Calculated properties

Task: estimate the PET-OMAD-S (machine-learned potential) result for Zr2GaSb3 (space group P-4m2).
Answer: E_f -0.6 eV atom⁻¹